r2SCAN+rVV10 on r2SCAN geometries predicts that one impact of a neutral 25 eV Ar atom on initially clean buckled-dimer Si(100)-p(2×2) with 13.5 F atoms added per nm² (incident along the normal, aimed at a point 0.1 Å from the highest Si atom, on a line that passes 1.30 Å from F 0.8 Å above the top and 1.50 Å from F 0.6 Å above the top, slab at 0 K) (remark: not checked against measurements; one trajectory, not a mean) has an E_final − E_initial (relaxed slab + outgoing species at rest vs. untouched slab + free projectile) of 2.34 eV.